When the (111) surface of TiNiRh2 (P4/mmm) is calculated with DFT-r2SCAN, the r²SCAN adsorption energy of H2O is -0.80 eV, the r²SCAN adsorption energy of NH3 is -1.03 eV and the E_ads(H2O) − E_ads(NH3) (r2SCAN) is 0.233 eV.
When a (111) slab of L12 AlNi3 is calculated with DFT-r2SCAN, the r²SCAN adsorption energy of H2O is -0.38 eV, the r²SCAN adsorption energy of NH3 is -0.79 eV and the E_ads(H2O) − E_ads(NH3) (r2SCAN) is 0.408 eV.
We ran DFT-r2SCAN on a (201) slab of orthorhombic Cu5MnPt2 (#55) and found that its r²SCAN adsorption energy of H2O is -0.65 eV, its r²SCAN adsorption energy of NH3 is -0.97 eV and its E_ads(H2O) − E_ads(NH3) (r2SCAN) is 0.322 eV.
We ran DFT-r2SCAN on a (10-10) slab of hexagonal B3Ir7Sn4 (#176) and found that its r²SCAN adsorption energy of H2O is -0.54 eV, its r²SCAN adsorption energy of NH3 is -0.94 eV and its E_ads(H2O) − E_ads(NH3) (r2SCAN) is 0.396 eV.
We ran DFT-r2SCAN on a (112) slab of tetragonal HfInIr2 (#139) and found that its r²SCAN adsorption energy of H2O is -0.95 eV, its r²SCAN adsorption energy of NH3 is -1.20 eV and its E_ads(H2O) − E_ads(NH3) (r2SCAN) is 0.249 eV.
When Ru5Ir7 (Cm) is calculated with DFT-r2SCAN, the r²SCAN adsorption energy of H2O is -0.69 eV, the r²SCAN adsorption energy of NH3 is -1.23 eV and the E_ads(H2O) − E_ads(NH3) (r2SCAN) is 0.541 eV.
We ran DFT-r2SCAN on a (10-11) slab of rhombohedral CaCu3MnO12Ru3 (#148) and found that its r²SCAN adsorption energy of H2O is -0.87 eV, its r²SCAN adsorption energy of NH3 is -1.88 eV and its E_ads(H2O) − E_ads(NH3) (r2SCAN) is 1.012 eV.
When the (111) surface of CaNi4O6 (Cmcm) is calculated with DFT-r2SCAN, the r²SCAN adsorption energy of H2O is -1.07 eV, the r²SCAN adsorption energy of NH3 is -1.28 eV and the E_ads(H2O) − E_ads(NH3) (r2SCAN) is 0.207 eV.
We ran DFT-r2SCAN on a (110) slab of orthorhombic In3PTe3 (#31) and found that its r²SCAN adsorption energy of H2O is -0.90 eV, its r²SCAN adsorption energy of NH3 is -1.20 eV and its E_ads(H2O) − E_ads(NH3) (r2SCAN) is 0.30 eV.
We ran DFT-r2SCAN on a (010) slab of orthorhombic Co2FeSn2 (#51) and found that its r²SCAN adsorption energy of H2O is -0.52 eV, its r²SCAN adsorption energy of NH3 is -0.92 eV and its E_ads(H2O) − E_ads(NH3) (r2SCAN) is 0.397 eV.
When a (10-1) slab of monoclinic Ni5O6 (#12) is calculated with DFT-r2SCAN, the r²SCAN adsorption energy of H2O is -0.75 eV, the r²SCAN adsorption energy of NH3 is -1.08 eV and the E_ads(H2O) − E_ads(NH3) (r2SCAN) is 0.333 eV.
When a (0001) slab of trigonal Ir2Ru (#164) is calculated with DFT-r2SCAN, the r²SCAN adsorption energy of H2O is -0.42 eV.